Compound; System; Method; Remark; Largest displacement of an atom of the sheet [Å]; Net spin moment [μB]
one H2 molecule on free-standing graphene with a divacancy; in its physisorption well; r²SCAN+rVV10; the molecule can also react with the sheet; 0.00; 0.00